First-principles data

r2SCAN+rVV10 predicts that Co2Cs2I17La10 [C2/m] has a Cs 5p PDOS per atom integrated over occupied states of 6.0, a barycentre of the filled part of the Cs 5p band referenced to the valence band edge Ev of -10.46 eV, a La 5d PDOS per atom integrated over occupied states of 2.1, a barycentre of the filled part of the La 5d band referenced to the valence band edge Ev of -2.73 eV, a La 4f PDOS per atom integrated over occupied states of 0.2 and a barycentre of the filled part of the La 4f band referenced to the valence band edge Ev of -2.39 eV. r2SCAN predicts that Ac2AgO4 [I4/mmm] has an O 2p PDOS per atom integrated over occupied states of 4.7 and a normalized first moment of the occupied O 2p projected density of states about EF of -1.94 eV. r2SCAN gives CaLa2Pd3 [P4/mmm] a volume per atom of 24 Å³ per atom. r2SCAN+U predicts that chromium antimonate [Cmmm] has a modulus of rigidity (G) of 119 GPa, a modulus of elasticity in tension of 303 GPa, a Poisson's ratio of 0.27, a ρ of 6.09 g/cm3, an inverse volume compressibility of 218 GPa and a universal anisotropic index of 1.5. r2SCAN gives CrFeGa2Rh4 [P4/mmm] a magnetization M of 1.0 μB/atom. r2SCAN+rVV10 predicts that Ba3OSSe [P2_1/m] has an elastic stiffness constant C46 of 2.8 GPa. r2SCAN+rVV10 gives AgCl6HfK [P-31c] a K/μ of 3.63, a speed of sound (longitudinal) of 2.66 km/s, a speed of sound (transverse waves) of 1.19 km/s, a Debye-averaged speed of sound of 1.35 km/s, a Debye temperature of 131 K and a minimal lattice thermal conductivity (k_min) of 0.30 W/m·K. r2SCAN gives Ru5Si2VY2 [P4/mbm] a volume per atom of 16 Å³ per atom.